First-principles data

Within PBE0-D3(BJ), the gas-phase reaction TiCl3(OiPr) → TiCl2(OiPr) + Cl is found to have a bond dissociation enthalpy at 298 K of 386.8 kJ/mol and a reaction entropy at 298 K and 1 bar of 146 J/(mol K). O_i near the a-Al$_2$O$_3$/a-InGaZnO$_4$ interface (3.9 Å into the amorphous InGaZnO4 from interface 1, bonded to 1 Ga + 2 O at charge +2, bonded to 1 Ga + 2 In at charge -2, Fermi level at the VBM of amorphous InGaZnO4, against O2 molecules) was studied in HISS (remark: one site in one model; not checked against measurements), where its formation energy (charge 0) equals 0.87 eV, its formation energy (charge -1) equals 3.04 eV and its formation energy (charge -2) equals 5.47 eV. polar orthorhombic Pca2₁ Hf$_{0.5}$Zr$_{0.5}$O$_2$ with Y on an Hf site paired with a vacant O site at the 180° domain wall on (100) (charge state +1, 3-fold O site, defect positions (0, 0, 0) and (0.25, -0.25, -0.25) in the cell of the nonpolar parent phase, alternating cation layers along c, tetragonal pattern and polar-layer registry preserved, 1 defect/51 Å² of wall, O atoms stay in their cation tetrahedra as the wall advances) was studied in r²SCAN on r²SCAN+rVV10 geometries (remark: not checked against measurements; the wall slides freely from some places; the fixed cell favours places midway through a step; depends on the cell's width; uncorrected for its images' field, which can attract the wall), where its highest overall climb for the wall to pass the defect (easier direction) equals 0.856 eV and its highest overall climb for the wall to pass the defect (harder direction) equals 1.081 eV. Pt$_7$Cu [Fm$\bar{3}$m] (monocrystalline, zero surface specularity, mean over crystallographic orientations) was studied in RPBE + a Boltzmann size-effect model (remark: not checked against measurements; its bulk resistivity comes from a calculation that missed its lab check), where its square-wire resistivity at 295 K (5 nm wide) equals 21.1 μΩ cm, its square-wire resistivity at 295 K (10 nm wide) equals 15.6 μΩ cm, its square-wire resistivity at 295 K (20 nm wide) equals 12.8 μΩ cm and its square-wire resistivity at 295 K (50 nm wide) equals 11.2 μΩ cm.